Crystal; System; Theory; Remark; Equilibrium charge state for any Fermi level position in the Si gap [e]
near-interfacial N-DB (backed by 2 Si, H added) in the Si3N4/Si(001) stack; 0.6 angstroms inside the silicon from interface 1; HISS; "one site in one model; shallow levels aren't counted; a lower structure may be missing"; 0.00
SiO2 on (001)-oriented Si (structure model 2); Si dangling bond (backed by three Si, a centre of the Pb family) with added H near the interface, 1.3 angstroms inside the silicon from interface 2; r²SCAN; "one site in one model; shallow levels aren't counted; a lower structure may be missing"; 0.00